the decomposition of surface-bound HCOO to surface-bound HCO and oxygen adatom on Rh(111) was studied in harmonic transition-state theory on RPBE//rev-vdW-DF2, where its log10 of the forward rate constant in s⁻¹ (200 °C) equals -1.9, its log10 of the forward rate constant in s⁻¹ (300 °C) equals 0.6, its log10 of the forward rate constant in s⁻¹ (400 °C) equals 2.4 and its log10 of the backward rate constant in s⁻¹ (300 °C, per site at unit coverages) equals 4.9. a neutral Rh atom interacting with a neutral Re atom in vacuum (lowest-lying state found, measured from the free-atom dissociation limit) was studied in scalar-relativistic ωB97M-V (remark: not checked against measurements), where its interaction energy (0.9 Å apart) equals 391.3 eV and its interaction energy (1 Å apart) equals 233.5 eV. Within r²SCAN, Al on Mo's site paired with one Mo vacancy in Al8Mo3 (C2/m) (cell with β = 101°) (remark: this method missed its lab check on diffusion in compounds; a lower path may exist; uses lower magnetic states in which it wasn't relaxed) is found to have a migration barrier (along a) of 5.65 eV, an activation energy of diffusion, formation plus migration (along a, stoichiometric crystal at 300 °C) of 9.35 eV, a migration barrier counted from the lowest metastable state on its path (along a) of 5.07 eV, a migration barrier (along b) of 4.07 eV, an activation energy of diffusion, formation plus migration (along b, stoichiometric crystal at 300 °C) of 7.77 eV and a migration barrier counted from the lowest metastable state on its path (along b) of 3.35 eV. Within PBEsol ΔSCF on r²SCAN+rVV10 geometries, an N atom (in C12H34N4Zr; bonded to H, 2 C and Zr) of reacted Zr(NEtMe)4 (turned into C12H34N4Zr (with H2 from the slab, on O)) on (101) face of alpha-cristobalite SiO2 carrying 4.9 hydroxyls per square nanometre as single silanols (at a coverage of 0.61/nm²) (remark: its lab check passed, but had no case like this; other products may be lower) is found to have a core-level N 1s binding energy (from the vacuum level of the adsorbate-free surface, calibrated to one measured line) of 405.68 eV. the gas-phase ion-pair formation e⁻ + SiMe2Ph → SiMe2⁺ + Ph⁻ + e⁻ was studied in ωB97M-V//ωB97X-D3(BJ) (remark: not checked against measurements), where its thermochemical threshold energy at 0 K equals 9.70 eV. Within HSE06, In_Al in sapphire (Al2O3) (charge -1, spin 1/2, about C3 symmetry, nucleus: O with 3 Al at 1.80 to 1.90 Å and 1 In at 2.10 Å, 2.1 Å from the atom with the most spin, mean of 3 alike) (remark: this charge is never the stable one) is found to have a principal ¹⁷O hyperfine value (smallest in size) of -133 MHz, a principal ¹⁷O hyperfine value (middle in size) of -133 MHz, a principal ¹⁷O hyperfine value (largest in size) of -181 MHz and a core-polarization part of the isotropic ¹⁷O hyperfine coupling of 10.9 MHz. An O atom (bonded to 2 Si at 1.66 to 1.87 Å with an angle of 118°; 2.8 Å from the defect's centre; 1.3 Å into the amorphous SiO2 from the Si/SiO2 interface at the channel's upper face) at a Si dangling bond (backed by three Si) (charge -1; 0.5 Å into the Si from the Si/SiO2 interface at the channel's upper face) in a stack of HfO2/nitrided-SiO2 gate stack on Si(001) was studied in PBEsol ΔSCF on HSE06 geometries (remark: atoms' shifts narrowly missed their lab check; one small model of the interface), where its core-level O 1s binding-energy shift (relative to the same atom without the defect) equals -1.69 eV, its initial-state part of the O 1s shift (relative to the same atom without the defect) equals -1.23 eV and its final-state (screening) part of the O 1s shift (relative to the same atom without the defect) equals -0.46 eV. Within r²SCAN, an In atom (bonded to 6 O; 3.79 Å from the defect) at an O vacancy (charge +2; the missing O was bonded to 1 In and 3 Zn; nearest metals Zn at 1.9 Å, Zn at 2.1 Å, In at 2.6 Å, Zn at 2.9 Å and Ga at 3.3 Å) in amorphous InGaZnO4 quenched at 270 K/ps (remark: such values missed their lab check, which had only other elements; a learned potential made the glass; includes a lasting rearrangement of the glass; the sign means little, as η is near 1) is found to have a quadrupole coupling C_Q of ¹¹⁵In of 203 MHz and a field-gradient asymmetry η of 0.98.